Computed values

Hf1 N1 Sn1 Zr1 [P-6m2, #187] / MACE-MPA-0 (machine-learned potential) / arithmetic mean of the Voigt and Reuss shear moduli 74.61 GPa / VRH-averaged elastic modulus E 194.0 GPa / elastic stiffness c11 248.6 GPa / elastic stiffness c12 113.8 GPa / elastic stiffness c13 121.4 GPa / elastic stiffness c33 245.8 GPa
N1 Sc1 V2 [Cmmm, #65] / HSE / lowest Γ-point phonon frequency excluding acoustic modes (imaginary reported as negative) 222.4 cm-1
Cd2 Mg1 Se1 Te2 [Cm, #8], external pressure of 2 GPa / GGA-PBEsol / lowest Γ-point phonon frequency excluding acoustic modes (imaginary reported as negative) 33.23 cm-1 / average lattice thermal conductivity at 300 K 2.776 W/m·K / isotropic average of the lattice thermal conductivity tensor at 300 K in the absence of isotopic disorder 2.803 W/m·K
In4 Sc3 Y1 [I4/mmm, #139] / r²SCAN / E$_{form}$ -0.5 eV per atom
Rb2SnCd2Te4 [C2/m] / GGA-PBEsol / lowest Γ-point phonon frequency excluding acoustic modes (imaginary reported as negative) 34.84 cm-1 / ε$_∞$ (isotropic average) 8.314 / directionally averaged long-wavelength refractive index 2.884
Cu1 Ir1 Mg4 [I422, #97], external pressure of 5 GPa / GGA-PBEsol / average DOS within approximately ±0.2 eV of the Fermi level 0.218 states/eV per atom
At6 H3 La1 Sc2 [Cm, #8] / HSE06+D3(BJ) / E$_{form}$ -1.3 eV per atom
Co1 Pd7 [I4/mmm, #139] / r²SCAN / lowest Γ-point phonon frequency excluding acoustic modes (imaginary reported as negative) 98.14 cm-1
Mn1 Pt2 Ti1 [I4/mmm, #139] / r2SCAN+rVV10 / atomic volume 15 Å³/atom
Cd6STe5 [P-3m1] / MACE-MPA-0 (machine-learned potential) (remark: without LO-TO splitting) / top zone-centre optical mode 159 cm-1
ordered Cd$_{0.2}$Hg$_{0.8}$S [I-4, #82] / Stillinger-Weber (force field) / compression modulus 67 GPa
Al1 As1 Ga3 Sb3 [P3m1, #156], uniaxial [11-20] strain of -3% / LDA / atomic volume 26 Å³/atom
LiCd2InTe2Se2 [Fmm2] / N12 / hole conductivity effective mass (directional harmonic mean) 0.284 m_0 / arithmetic mean of the Voigt and Reuss shear moduli 14.23 GPa / VRH-averaged elastic modulus E 37.52 GPa / largest normal-mode wavenumber at the simulation cell's Brillouin-zone center 298.8 cm-1 / mixing enthalpy with respect to I-42m LiCd$_2$InTe$_4$ and I-42m LiCd$_2$InSe$_4$ 11.32 meV per atom / ν$_{VRH}$ 0.318
Ag2 Pb1 S2 Se2 Ti1 [C2, #5] / GGA-PBEsol / E$_{form}$ -0.5 eV per atom
Cd1 Cu1 Ga1 S3 [Cm, #8], same cell size and shape as CuCdAlS$_3$ / SOGGA / computed minimum direct band gap 0.327 eV
Zr4CoAg [P4/mmm] / GGA-PBEsol (remark: without LO-TO splitting) / top zone-centre optical mode 223 cm-1